Compound & Case & Functional & Remark & Total cross section for ionization by electron impact at 50 eV [Å²] & Total cross section for ionization by electron impact at 70 eV [Å²] & Total cross section for ionization by electron impact at 100 eV [Å²] & Total cross section for ionization by electron impact at 200 eV [Å²] & Total cross section for ionization by electron impact at 500 eV [Å²] & Total cross section for ionization by electron impact at 1000 eV [Å²] \\
\hline
gaseous ReO(NMe2) & name: (dimethylamido)oxorhenium & binary-encounter-Bethe (BEB) theory on G0W0 levels//ωB97X-D3(BJ) & not checked against measurements & 15.3 & 16.1 & 15.7 & 12.5 & 7.42 & 4.52 \\
gaseous MoMe & name: methylmolybdenum & binary-encounter-Bethe (BEB) theory on G0W0 levels//ωB97X-D3(BJ) & not checked against measurements & 10.8 & 10.9 & 10.3 & 7.89 & 4.53 & 2.72 \\
gaseous SbH(tBu)2 & name: bis(tert-butyl)hydridoantimony & binary-encounter-Bethe (BEB) theory on Hartree-Fock orbitals with an ωB97M-V threshold & not checked against measurements & 25.1 & 26.2 & 25.2 & 19.6 & 11.3 & 6.79 \\
gaseous AlH(NMe3) & name: hydrido(trimethylamine)aluminium & binary-encounter-Bethe (BEB) theory on G0W0 levels//ωB97X-D3(BJ) & not checked against measurements & 15.9 & 16.1 & 15.2 & 11.5 & 6.55 & 3.93 \\
gaseous HfF(NMe2) & name: (dimethylamido)fluorohafnium & binary-encounter-Bethe (BEB) theory on G0W0 levels//ωB97X-D3(BJ) & not checked against measurements & 14.5 & 15.1 & 14.6 & 11.6 & 6.84 & 4.17 \\
gaseous Fe(CO)3(CNMe) & name: tricarbonyl(methyl isocyanide)iron & binary-encounter-Bethe (BEB) theory on G0W0 levels//ωB97X-D3(BJ) & not checked against measurements; a ground state's spin is unsure & 18.2 & 20.1 & 20.5 & 17.6 & 11.1 & 6.97 \\
gaseous V(SH) & name: (sulfanyl)vanadium & binary-encounter-Bethe (BEB) theory on G0W0 levels//ωB97X-D3(BJ) & not checked against measurements & 9.80 & 9.89 & 9.37 & 7.29 & 4.28 & 2.59 \\
gaseous Fe(CO)3(OH2) & name: aquatricarbonyliron & binary-encounter-Bethe (BEB) theory on G0W0 levels//ωB97X-D3(BJ) & not checked against measurements & 14.6 & 16.3 & 16.7 & 14.7 & 9.42 & 5.94 \\
gaseous MoCp2Me2 & name: bis(cyclopentadienyl)dimethylmolybdenum & binary-encounter-Bethe (BEB) theory on G0W0 levels//ωB97X-D3(BJ) & not checked against measurements & 38.0 & 39.3 & 37.6 & 29.3 & 16.9 & 10.2 \\
gaseous NbBr & name: niobium monobromide & binary-encounter-Bethe (BEB) theory on G0W0 levels//ωB97X-D3(BJ) & not checked against measurements & 11.8 & 11.7 & 10.8 & 8.01 & 4.49 & 2.67 \\
gaseous CoCp(C2Me2) & name: (2-butyne)(cyclopentadienyl)cobalt & binary-encounter-Bethe (BEB) theory on Hartree-Fock orbitals with an ωB97M-V threshold & not checked against measurements; its ionization threshold is unsure; a ground state's spin is unsure & 21.6 & 23.0 & 22.6 & 18.4 & 11.1 & 6.81 \\
gaseous W(C6H6)(CO)3 & name: (benzene)tricarbonyltungsten & binary-encounter-Bethe (BEB) theory on G0W0 levels//ωB97X-D3(BJ) & not checked against measurements & 28.2 & 29.9 & 29.3 & 23.6 & 14.1 & 8.58 \\
gaseous RuEt(CO) & name: carbonyl(ethyl)ruthenium & binary-encounter-Bethe (BEB) theory on G0W0 levels//ωB97X-D3(BJ) & not checked against measurements & 16.4 & 17.2 & 16.7 & 13.4 & 7.98 & 4.86 \\
gaseous Hf(OH) & name: hydroxohafnium & binary-encounter-Bethe (BEB) theory on G0W0 levels//ωB97X-D3(BJ) & not checked against measurements & 8.98 & 8.82 & 8.18 & 6.21 & 3.58 & 2.16 \\
gaseous IrCp(CO)(thf) & name: carbonyl(cyclopentadienyl)(tetrahydrofuran)iridium & binary-encounter-Bethe (BEB) theory on Hartree-Fock orbitals with an ωB97M-V threshold & not checked against measurements & 29.3 & 31.3 & 30.8 & 24.9 & 14.8 & 9.03 \\
gaseous Ir(MeCp) & name: (methylcyclopentadienyl)iridium & binary-encounter-Bethe (BEB) theory on G0W0 levels//ωB97X-D3(BJ) & not checked against measurements & 23.9 & 24.5 & 23.4 & 18.3 & 10.6 & 6.40 \\
gaseous Cu(acac)(PH3) & name: (acetylacetonato)(phosphine)copper & binary-encounter-Bethe (BEB) theory on G0W0 levels//ωB97X-D3(BJ) & not checked against measurements & 23.0 & 24.8 & 24.7 & 20.8 & 13.0 & 8.15 \\
gaseous LuI & name: lutetium monoiodide & binary-encounter-Bethe (BEB) theory on G0W0 levels//ωB97X-D3(BJ) & not checked against measurements & 11.4 & 11.1 & 10.3 & 7.85 & 4.82 & 3.13 \\
gaseous Zr(tBu)(OMe)3 & name: (tert-butyl)trimethoxozirconium & binary-encounter-Bethe (BEB) theory on Hartree-Fock orbitals with an ωB97M-V threshold & not checked against measurements & 25.7 & 27.7 & 27.5 & 22.3 & 13.3 & 8.13 \\
gaseous SnH2(PMe3) & name: dihydrido(trimethylphosphine)tin & binary-encounter-Bethe (BEB) theory on G0W0 levels//ωB97X-D3(BJ) & not checked against measurements & 19.3 & 19.3 & 17.9 & 13.4 & 7.47 & 4.44 \\
gaseous Y(OH)2 & name: dihydroxoyttrium & binary-encounter-Bethe (BEB) theory on G0W0 levels//ωB97X-D3(BJ) & not checked against measurements & 9.40 & 9.75 & 9.46 & 7.59 & 4.54 & 2.77 \\
gaseous RuCp2 & name: bis(cyclopentadienyl)ruthenium & binary-encounter-Bethe (BEB) theory on G0W0 levels//ωB97X-D3(BJ) & not checked against measurements & 31.0 & 32.2 & 31.1 & 24.4 & 14.3 & 8.63 \\
gaseous TaCl(OMe) & name: chloro(methoxo)tantalum & binary-encounter-Bethe (BEB) theory on G0W0 levels//ωB97X-D3(BJ) & not checked against measurements; a ground state's spin is unsure; spin-contaminated & 13.7 & 14.1 & 13.5 & 10.6 & 6.16 & 3.72 \\
gaseous W(NMe2) & name: (dimethylamido)tungsten & binary-encounter-Bethe (BEB) theory on G0W0 levels//ωB97X-D3(BJ) & not checked against measurements & 16.3 & 16.4 & 15.5 & 11.9 & 6.83 & 4.10 \\